formula; symmetry; case; method; softest optical mode frequency at q = 0 (negative if unstable) [cm⁻¹]
cadmium(II) bromide; -; nanosheet, uniaxial ΔL/L0 = +1% along the in-plane direction orthogonal to a shortest lattice vector; GGA-PBEsol; 74.85
Hf2SiGe; Pmc2_1; -; PET-OMat-S (machine-learned potential); 89.91